rhombohedral In2AsPO6 [R3m] / MACE-MPA-0+D3(BJ) (machine-learned potential) / lowest optical phonon frequency at Γ (imaginary shown as negative) -47.35 1/cm
monoclinic RbNaZnO2 [C2/c] / MACE-MPA-0 (machine-learned potential) / lowest optical phonon frequency at Γ (imaginary shown as negative) 53.49 1/cm
CdI2-type MgI2 [P-3m1] / r2SCAN+rVV10 / lowest optical phonon frequency at Γ (imaginary shown as negative) 66.61 1/cm
monoclinic C7H3F2Sb [P21/m] / rVV10 / lowest optical phonon frequency at Γ (imaginary shown as negative) -34.54 1/cm